First-principles data

We ran r2SCAN+rVV10 on wurtzite MgSe (P63mc) and found that its atomic volume is 26.0 Å3/atom.